DFT results

One impact of a neutral 15 eV He atom on bare W(100) (incident along the normal, on a line that passes 1.63 Å from W at the top and 1.06 Å from W 1.5 Å below the top, slab at 0 K, depths below the host's highest atom, negative above it) was studied in r²SCAN molecular dynamics (remark: one trajectory, not a mean), where its E_kin,slab(t = 0.5 fs) equals 0.00 eV, its E_kin,slab(t = 2.9 fs) equals 0.00 eV, its E_kin,slab(t = 5.3 fs) equals 0.00 eV, its E_kin,slab(t = 7.8 fs) equals 0.00 eV, its E_kin,slab(t = 10.4 fs) equals 0.00 eV and its E_kin,slab(t = 13.2 fs) equals 0.02 eV.